First-principles data

At the WC level, the (100) surface of SrAuCuSi2 (space group I-4m2) (4.2 Å film) (remark: doubtful: it includes the strain energy of another functional's geometry) shows a surface energy σ of 1.2 J m-2.